Calculated properties

1. monoclinic MgZn₅S₅Se (Pm, no. 6), neutral S-site vacancy (V_{S}) (site 2 of 5), 24-atom cell: HSE mean outward shift of the defect site's first shell of neighbours -0.136 Å, largest shift of a host atom 0.717 Å
2. hexagonal MnFeAs (P6̄2m, no. 189): LDA magnetic moment 1.44 μB per atom